MnBrCl2 (#12) / HSE06 / calculated min. direct gap 1.99 eV
Ba2LaPaAs4 (P2/m) / HSE06 / calculated min. direct gap 0.60 eV / calculated fundamental gap including spin–orbit effects 0.44 eV / calculated minimum vertical band gap in the presence of SOC 0.50 eV
sodium tetrathiostannate (#114) / HSE06 / calculated min. direct gap 3.20 eV / calculated fundamental gap including spin–orbit effects 3.19 eV / calculated minimum vertical band gap in the presence of SOC 3.19 eV; vs experiment: Na4SnS4 (tetragonal, second modification): band gap 3.25 eV
Bi3O2(PO4)2 (P-1) / HSE06 / calculated min. direct gap 1.08 eV / calculated fundamental gap including spin–orbit effects 1.05 eV
Tl2BaSnSe4 (#121) / HSE06 / calculated min. direct gap 1.49 eV / calculated fundamental gap including spin–orbit effects 1.18 eV / calculated minimum vertical band gap in the presence of SOC 1.31 eV
MgCd2ZnSe4 (I-4) / GW (G0W0 from r2SCAN) / calculated min. direct gap 2.58 eV / VBM quasiparticle weight Z 0.78 / renormalisation factor Z at the conduction-band minimum 0.81 / calculated fundamental gap including spin–orbit effects 2.47 eV / calculated minimum vertical band gap in the presence of SOC 2.47 eV
Co2Sn3S3 (#148) / r²SCAN / calculated min. direct gap 0.76 eV / calculated fundamental gap including spin–orbit effects 0.73 eV
CsLiPb2Br6 (#146) / HSE06 / calculated min. direct gap 3.40 eV / calculated fundamental gap including spin–orbit effects 2.30 eV / calculated minimum vertical band gap in the presence of SOC 2.42 eV
wurtzite zinc oxide / HSE06 / calculated min. direct gap 2.53 eV / calculated fundamental gap including spin–orbit effects 2.51 eV; vs experiment: band gap 3.37 eV (wurtzite, bulk), band gap 3.2 eV (bulk)
Ni3Mn2Ti(PO4)6 (#1) / HSE06 / calculated min. direct gap 1.34 eV
RaYAgS3 (#12) / HSE06 / calculated min. direct gap 2.03 eV / calculated fundamental gap including spin–orbit effects 1.98 eV / calculated minimum vertical band gap in the presence of SOC 2.02 eV
Sr2PdHfO6 (#225) / r²SCAN / calculated min. direct gap 1.81 eV / calculated fundamental gap including spin–orbit effects 1.77 eV
SrTcTeO6 (#149) / HSE06 / calculated min. direct gap 3.10 eV
Fr3GaF6 (#225) / HSE06 / calculated min. direct gap 7.64 eV / calculated fundamental gap including spin–orbit effects 6.91 eV / calculated minimum vertical band gap in the presence of SOC 7.46 eV
CrCmOS2 (#12) / HSE06 / calculated min. direct gap 1.95 eV / calculated fundamental gap including spin–orbit effects 1.36 eV
Pb4SiO4Br4 (#14) / HSE06 / calculated min. direct gap 4.06 eV / calculated fundamental gap including spin–orbit effects 3.41 eV / calculated minimum vertical band gap in the presence of SOC 3.43 eV